Simulation summary

| crystal | space group | system | functional | remark | result | measured |
|---|---|---|---|---|---|---|
| La<sub>2</sub>PdAl<sub>2</sub> (001) | C2/m | 9.2 Å film | HISS | doubtful: the cells may differ in a second way, such as a distortion that only some of them made, so their differences needn't come from the stated change | work function 2.92 eV | - |
| LaYCo<sub>2</sub> | Amm2 | neutral point defect Y<sub>La</sub>, 28-atom cell | DFT (PBEsol) | - | mean outward shift of the defect site's first shell of neighbours -0.032 Å; largest shift of a host atom 0.084 Å | - |
| cuprite (Cu<sub>2</sub>O) | - | - | DFT (PBEsol) | - | calculated widest gap near the Fermi level 0.560 eV; calculated gap between filled and empty levels 0.560 eV | band gap = 2.1 eV (cuprite) |
| CsTiSeS<sub>2</sub> (100) | P-1 | 5.4 Å film | DFT (PBEsol) | - | surface energy 0.27 J/m² | - |
| CdPo | F-43m | (110) surface, 7.1 Å film | N12-SX | - | calculated smallest direct gap 1.536 eV | - |
| MgSnO2 | Pmm2 | sheet, 2 layers | hybrid DFT (HSE06) | - | calculated smallest direct gap 2.251 eV | - |
| Ta3NbC4 | Fmm2 | - | DFT (PBEsol) | - | volume 11.3 Å³ per atom | - |
| TiRuCoAl (110) | F-43m | 4.2 Å film | DFT (r2SCAN) | - | surface energy 2.59 J/m² | - |
| Ni<sub>5</sub>Al<sub>2</sub>Ge | C2/m | - | r²SCAN+rVV10 | - | density of states within about 0.4 eV of the Fermi level 0.550 states/eV per atom | - |
| Au4In | C2/m | neutral In-on-Au antisite, 30-atom cell, Au-rich | r²SCAN+D3(BJ)-ATM | - | formation energy 0.44 eV | - |
| TiRhZn | P-3m1 | - | r²SCAN+rVV10 | - | density of states within about 0.2 eV of the Fermi level 0.497 states/eV per atom | - |
| Co<sub>7</sub>Cu | Imm2 | - | MACE-MPA-0 (machine-learned potential) | without LO-TO splitting | highest zone-center phonon 266 cm⁻¹ | - |
| MgTe | Pmmn | (010) surface, 21.0 Å film | SCAN+rVV10 | - | electron affinity 3.12 eV | - |
| SrCu<sub>2</sub>Sn (11-20) | P6<sub>3</sub>/mmc | 8.8 Å film | DFT (PBEsol) | - | work function 3.71 eV | - |
| Tl2CdMnF6 | Fm-3m | neutral Mn-on-Tl antisite, 30-atom cell | hybrid DFT (HSE06) | doubtful: the moment doesn't fit the electron count, so bands are partly filled on this k-mesh | calculated widest gap near the Fermi level 2.606 eV; calculated gap between filled and empty levels 0.000 eV; net spin moment of the cell 19.25 μB; largest spin moment on one atom 4.646 μB | - |
| YZr<sub>5</sub>In<sub>6</sub> (001) | Immm | 20.0 Å film | DFT (LDA) | - | work function 4.17 eV | - |